Crystal  Space group  System  Functional  Remark  Result
monoclinic NbVS<sub>4</sub>  No. 6  2D sheet, 2 layers thick  DFT (LDA)  doubtful  work function 6.33 eV
Co  Fm-3m  (001) surface, 10.4 Å film  DFT-PBE  -  magnetic moment 1.69 μB per atom
rhombohedral ZnSnSe<sub>2</sub>  No. 160  2D sheet, 2 layers thick  DFT-PBE  doubtful  E<sub>vac</sub> − E<sub>CBM</sub> 3.97 eV
Mg2GeSiN4  Pc  C substituting for N (site 3 of 4), 1 in 16  MACE-MPA-0 (machine-learned potential)  -  substitutional energy 3.16 eV
Mg4TeSe3  P-43m  -  HSE06@PBE  -  calculated largest E<sub>g</sub> near the Fermi energy 2.940 eV; calculated E<sub>LUMO</sub> − E<sub>HOMO</sub> 2.940 eV
Li2HfO3  C2/m  -  DFT (LDA)  -  calculated E<sub>gap</sub> 4.06 eV
orthorhombic platinum silicide  -  silver-on-platinum substitution, 12.5% Ag doping  DFT-PBE  -  electronic density of states near the Fermi level (within about 0.4 eV) 0.290 states/eV per atom
orthorhombic Al<sub>2</sub>Ga<sub>2</sub>Sr  No. 44  neutral antisite strontium on the aluminum sublattice (5-fold site), 25-atom host supercell  DFT-PBEsol  -  electronic density of states near the Fermi level (within about 0.4 eV) 0.264 states/eV per atom